At the rev-vdW-DF2//r²SCAN+rVV10 level, NH2 adsorbed on GaAs(100)-(2×2), ending in As-S pairs (coverage 0.78 per nm², intact) (remark: not checked against measurements; a bond of the surface opens) shows an adsorption energy (negative if bound) of -1.85 eV.
According to r²SCAN ΔSCF on HSE06 geometries, an N atom (bonded to 3 Si at 1.70 to 1.86 Å; 1.9 Å from the defect's centre; 3.6 Å into the amorphous Si3N4 from the interface at the N face (000-1) of Al0.25Ga0.75N) at a Si dangling bond (backed by three N) (charge -1; 5.2 Å into the amorphous Si3N4 from the interface at the N face (000-1) of Al0.25Ga0.75N) in a stack of polar-oriented Al0.25Ga0.75N with Si3N4 overlayers (remark: atoms' shifts narrowly missed their lab check; one small model of the interface) has a core-level N 1s binding-energy shift (relative to the same atom without the defect) of -1.36 eV.
At the PBEsol on HSE06 geometries level, F on O's site next to Zr on Y's site in cubic Y2O3 in Ia-3 (charge -1, spin 1/2, on the Y site with 6 O at a mean 2.28 Å, about C1 symmetry, nucleus: Y with 6 O at 2.24 to 2.38 Å, 3.71 Å from the atom with the most spin) (remark: hardly checked against measurements for such a metal; the orbital term is left out, and may be large; the isotropic part lacks core polarization) shows an isotropic ⁸⁹Y hyperfine coupling a of -22.2 MHz and an axial ⁸⁹Y hyperfine coupling b (A∥ = a + 2b) of -2.72 MHz.
According to ωB97M-V//ωB97X-D3(BJ), the gas-phase dissociative ionization e⁻ + Hf(MeCp)(NMe2) → Hf(MeCp) + NMe2⁺ (rearranged) + 2 e⁻ (remark: not checked against measurements; a ground state's spin is unsure; spin-contaminated) has a thermochemical threshold energy at 0 K of 9.61 eV.
At the DD-r²SCAN level, v_F–O_F in fluorite CaF2 (in its lowest form at each charge) (remark: not checked against measurements) shows a relaxation volume (charge +1, Fermi level at the valence band top) of 3.2 Å³ and a relaxation volume (charge +1, Fermi level at the conduction band bottom) of 14.6 Å³.
According to PBE0-D3(BJ)//ωB97X-D3(BJ), the vapor-phase oxidative addition (OA) step RhH(PF3)3 + SiH2Cl2 → RhH2(SiHCl2)(PF3)3 (remark: the same calculation in ωB97M-V missed its lab check on transition metals' reaction enthalpies) has a reaction enthalpy at 298 K of -106.7 kJ/mol.
According to RPBE//r²SCAN+rVV10, the reaction O-H* + O-SiH3* → (O)2SiH2* + H2 (later ligand exchange; following O-H* + SiH3(NiPr2) → O-SiH3* + HNiPr2; the grafted Si is bonded to two O of the surface) on hydroxylated m-HfO2(-111) (2.3 terminal OH nm⁻², 2.3 bridging OH nm⁻²) (1.31 nm² cell) (remark: r2SCAN+rVV10 missed its lab check on barriers; a higher saddle may lie on the way; the saddle covers only a later part of the step; the saddle covers only part of the step) has a reverse barrier (from the adsorbed products) of 0.22 eV.
According to r²SCAN, diffusion of the pair of substitutional Ti and a vacancy on Al sites along the Σ3 (111)[1-10] symmetric tilt grain boundary in CsCl-type RhAl (remark: not checked against measurements) has a migration barrier (along [1-10]) of 2.62 eV, a migration barrier (along [11-2]) of 2.62 eV, a migration barrier in the easiest direction minus the bulk's of -0.28 eV and a migration barrier in the easiest direction minus the bulk's, plus the segregation energy of -1.31 eV.